Computed values

Within r2SCAN, a dilute As solute in BaNi2Ge2 (Pnma) (remark: it replaces Ge; with a chemical potential of -0.98 eV for the replaced atom) is found to have a heat of solution from its element of -1.52 eV.

Within r2SCAN, a dilute Si impurity in Ti$_2$AlN MAX phase (remark: it replaces Al; with a chemical potential of -0.78 eV for the replaced atom) is found to have a heat of solution from its element of -0.88 eV.

Within r2SCAN, a dilute Mn impurity in Sc$_4$SeS$_2$ (#166) (remark: it replaces S; with a chemical potential of -4.25 eV for the replaced atom) is found to have a heat of solution from its element of 0.79 eV.

A dilute Cr impurity in SrCu$_4$Sn$_2$ (#140) was studied in r2SCAN (remark: it replaces Cu; with a chemical potential of 0.0 eV for the replaced atom), where its heat of solution from its element equals 0.63 eV.

Within r2SCAN, a dilute Mn impurity in niobium phosphide (#109) (remark: it replaces Nb; with a chemical potential of -2.11 eV for the replaced atom) is found to have a heat of solution from its element of 0.10 eV.

Within r2SCAN, a dilute Sb impurity in hexagonal yttrium disilicide (remark: it replaces Si; with a chemical potential of 0.0 eV for the replaced atom) is found to have a heat of solution from its element of 1.08 eV.

Within r2SCAN, a dilute B atom occupying a Si lattice site ($\mathrm{B_{Si}}$) in Y$_3$Pd$_2$Si$_3$ (#63) (remark: with a chemical potential of -1.31 eV for the replaced atom) is found to have a heat of solution from its element of 0.45 eV.

A dilute Co solute in L12 TiAl3 (Pm-3m) was studied in r2SCAN (remark: it replaces Al; with a chemical potential of -0.22 eV for the replaced atom), where its heat of solution from its element equals -0.93 eV.

Within r2SCAN, a dilute Sn solute in CoPd (Cmcm) (remark: it replaces Co; with a chemical potential of 0.0 eV for the replaced atom) is found to have a heat of solution from its element of -0.36 eV.

A dilute Cr impurity in orthorhombic nickel germanide (#62) was studied in r2SCAN (remark: it replaces Ni; with a chemical potential of -0.53 eV for the replaced atom), where its heat of solution from its element equals 0.51 eV.

Within r2SCAN, a dilute Si impurity in yttrium tetraboride (#127) (remark: it replaces B; with a chemical potential of -0.64 eV for the replaced atom) is found to have a heat of solution from its element of 0.56 eV.

A dilute As impurity in kagome Fe$_3$Sn$_2$ was studied in r2SCAN (remark: it replaces Sn; with a chemical potential of 0.0 eV for the replaced atom), where its heat of solution from its element equals -0.40 eV.

A dilute Cr impurity in Mg$_{17}$Al$_{12}$ (#217) was studied in r2SCAN (remark: it replaces Mg; with a chemical potential of -0.03 eV for the replaced atom), where its heat of solution from its element equals 0.19 eV.

Within r2SCAN, a dilute Cu solute in Pt2Si (I4/mmm) (remark: it replaces Si; with a chemical potential of -1.88 eV for the replaced atom) is found to have a heat of solution from its element of -0.08 eV.

A dilute Cu solute in Ca (Im-3m) was studied in r2SCAN (remark: it replaces Ca), where its heat of solution from its element equals 0.95 eV, its heat of solution at saturation equals 1.20 eV and its change of volume equals -44.5 Å³ per solute atom.

A dilute W impurity in Ru$_9$Zn$_7$Sb$_8$ (#225) was studied in r2SCAN (remark: it replaces Sb; with a chemical potential of -0.47 eV for the replaced atom), where its heat of solution from its element equals -0.13 eV.

A dilute Mn impurity in Cu$_3$Ag (#123) was studied in r2SCAN (remark: it replaces Ag; with a chemical potential of 0.0 eV for the replaced atom), where its heat of solution from its element equals -0.18 eV.

Within r2SCAN, a dilute Ge impurity in Sc$_8$C$_4$N (#166) (remark: it replaces N; with a chemical potential of -4.0 eV for the replaced atom) is found to have a heat of solution from its element of -0.60 eV.

A dilute Al impurity in TlEuS$_2$ (#166) was studied in r2SCAN+rVV10 (remark: it replaces Eu; with a chemical potential of -5.21 eV for the replaced atom), where its heat of solution from its element equals -2.65 eV.

A dilute Ba solute in Bi (C2/m) was studied in r2SCAN+rVV10 (remark: it replaces Bi), where its heat of solution from its element equals -1.87 eV and its change of volume equals 19.0 Å³ per solute atom.

Within r2SCAN+rVV10, a dilute Ba solute in rhombohedral Sb (R-3m) (remark: it replaces Sb) is found to have a heat of solution from its element of -1.11 eV, a heat of solution at saturation of 1.67 eV and a change of volume of 11.9 Å³ per solute atom.

Within r2SCAN, a dilute Sb impurity in Ti$_3$TaN$_4$ (#221) (remark: it replaces Ta; with a chemical potential of -1.56 eV for the replaced atom) is found to have a heat of solution from its element of 5.28 eV.

Within r2SCAN, a dilute Al impurity in Pd$_3$Te$_2$ (#63) (remark: it replaces Te; with a chemical potential of -0.46 eV for the replaced atom) is found to have a heat of solution from its element of -1.41 eV.

A dilute Al impurity in elemental silver (#225) was studied in r2SCAN (remark: it replaces Ag), where its heat of solution from its element equals -0.14 eV, its heat of solution at saturation equals 0.17 eV, its change of volume equals -2.4 Å³ per solute atom and its strongest binding with a neighbouring vacancy equals 0.01 eV.